Simulation summary

## (001)-oriented tetragonal Ba₂Rh₃IrP₄ surface (P-4m2), another cut
r2SCAN results
surface energy per unit area: 0.84 J/m2

## La3Ni4Si4 (I4/mmm)
r2SCAN results
formation energy from the elements: -0.74 eV/atom

## tetragonal EuRh₂As₂ (I4/mmm)
r2SCAN results
net spin moment: 0.00 μB/atom

## Ge, doped with 10^19.3 cm⁻³ Ga, grown at 900 °C
VASP (PBEsol with hybrid band edges) results
remark: an upper limit
compensating charge density (log10 of the value in cm⁻³): 12

## Hf2PS2 (R-3m)
r2SCAN results
cell volume per atom: 21.2 Å3/atom

## TaW (P4/nmm), (110) surface
PBE results
surface energy per unit area: 2.86 J/m2

## orthorhombic PbSbF₅ (Pbcm)
r2SCAN results
cell volume per atom: 16.2 Å3/atom

## β-MoB2 (R-3m), (10-17) surface
r2SCAN+rVV10 results
surface energy per unit area: 3.23 J/m2